Calculated properties

Within MACE-MPA-0 (machine-learned potential), ZnSn2O3 (#12) is found to have a heat of formation of -1.23 eV per atom.

YZrZn4 (F-43m) was studied in r2SCAN, where its heat of formation equals -0.31 eV per atom.

GaInPSb (#160) was studied in HSE06 (remark: doubtful: it includes the strain energy of another functional's geometry), where its heat of formation equals -0.16 eV per atom.

SnZnTe2 (#166) was studied in LDA, where its heat of formation equals -0.19 eV per atom.

Within PBEsol, Zn5S4Se (#160) is found to have a heat of formation of -0.79 eV per atom.

Within r2SCAN, CsNaSe (P4/nmm) is found to have a heat of formation of -1.32 eV per atom.

Within LDA, Zn2SeTe (#166) (remark: doubtful: it includes the strain energy of another functional's geometry) is found to have a heat of formation of -0.25 eV per atom.

γ-Ge3N4 (Fd-3m) was studied in PBEsol+SOC (remark: doubtful: it includes the strain energy of another functional's geometry), where its heat of formation equals -0.11 eV per atom. Measurements on Ge3N4 (phase not stated) find a formation enthalpy of -15.1 kcal/mol, or -0.0935 eV/atom (298 K).

Th3N4 (#166) was studied in PET-OMat-S (machine-learned potential), where its heat of formation equals -1.67 eV per atom. Measurements on Th3N4 (R-3m) find a formation enthalpy of -1290 kJ/mol, or -1.91 eV/atom (298 K).

Ga2In3P3As2 (#44) was studied in BEEF-vdW, where its heat of formation equals -0.26 eV per atom.

Within RPA@r2SCAN, AgNiSc2 (#225) is found to have a heat of formation of -0.32 eV per atom.

Ga3PAsSb (#8) was studied in LDA (remark: doubtful: it includes the strain energy of another functional's geometry), where its heat of formation equals -0.25 eV per atom.

ZnCd2MgTe4 (#82) was studied in PBEsol, where its heat of formation equals -0.49 eV per atom.

NiMoSi (#74) was studied in SOGGA, where its heat of formation equals -0.62 eV per atom.

Within rMS-RPBEl, InZn2LiO4 (#121) is found to have a heat of formation of -1.39 eV per atom.

ZnPdSr (#187) was studied in HSE06, where its heat of formation equals -0.61 eV per atom.

Within HSE06, Sn2Ni (#140) (remark: doubtful: it includes the strain energy of another functional's geometry) is found to have a heat of formation of -0.13 eV per atom.

CdZnGe2As4 (#82) was studied in PBEsol, where its heat of formation equals -0.08 eV per atom.

Sb2OSeS (#1) was studied in HSE06, where its heat of formation equals -0.59 eV per atom.

Zn2CdC3N6 (C2/m) was studied in PBEsol, where its heat of formation equals 0.01 eV per atom.

Within LDA, Al4Ga3As7 (#160) (remark: doubtful: it includes the strain energy of another functional's geometry) is found to have a heat of formation of -0.42 eV per atom.

Within HSE06, AgSbSe (#62) (remark: doubtful: it includes the strain energy of another functional's geometry) is found to have a heat of formation of -0.17 eV per atom.

GaPS2Se2 (#1) was studied in r2SCAN, where its heat of formation equals -0.45 eV per atom.

BiBa2Cs2Sb (#115) was studied in PET-MAD-S 1.6 (machine-learned potential), where its heat of formation equals -0.85 eV per atom.

AlSiS3 (P-31m) was studied in PBEsol, where its heat of formation equals -0.82 eV per atom.

Within WC, LiCo2Si (Fm-3m) is found to have a heat of formation of -0.42 eV per atom.

Li2RbSb (#166) was studied in r2SCAN+D3(BJ) (remark: doubtful: it includes the strain energy of another functional's geometry), where its heat of formation equals -0.70 eV per atom.

Mo5Al (#65) was studied in SevenNet-l3i5 (machine-learned potential), where its heat of formation equals -0.08 eV per atom.

Within PET-OMat-S (machine-learned potential), Sr3Ba3P3I2Cl (#8) is found to have a heat of formation of -1.56 eV per atom.

Within PET-MAD-S 1.6 (machine-learned potential), Zr2Ta2C3Si (Imm2) is found to have a heat of formation of -0.54 eV per atom.

Within r2SCAN, AlZnPTe (#160) is found to have a heat of formation of -0.57 eV per atom.

Cd4STe3 (P3m1) was studied in PBEsol, where its heat of formation equals -0.41 eV per atom.